First-principles data

an extra Ni atom in amorphous Si4O5N2, Fermi level at mid-gap by PBEsol on r2SCAN geometries (remark: not checked against measurements; a learned potential made the glass) -> ground-state charge state 0.00 e
the gas-phase addition RuOF4 + HBr → Ru(OH)BrF4 by ωB97M-V//ωB97X-D3(BJ) (remark: spin-contaminated) -> Eckart tunneling correction factor at 100 °C for the highest transition state on the triplet path 2, Eckart tunneling correction factor at 200 °C for the highest transition state on the triplet path 1.5, Eckart tunneling correction factor at 300 °C for the highest transition state on the triplet path 1.3, Eckart tunneling correction factor at 400 °C for the highest transition state on the triplet path 1.2
a-In-Ga-O (cation ratio In:Ga = 1:5), O atom (bonded to 3 Ga at 1.84 to 1.96 Å), defect-free, melt-quenched sample 8 by r2SCAN with semicore states (remark: such values missed their lab check; a learned potential made the glass) -> ¹⁷O C_Q 6.20 MHz
zinc on the silicon site near the interface of a-SiO2 on a-InGaZnO4, site in the amorphous SiO2 film, 5.7 Å off interface 2, CN = 4 (O) by HSE (remark: one site in one model) -> integrated spin density in charge state -2 0.00 μB, shortest bond length of the Zn atom, to O, charge state -2 1.803 Å, IAO atomic charge of Zn for the defect in charge state -2 1.52 e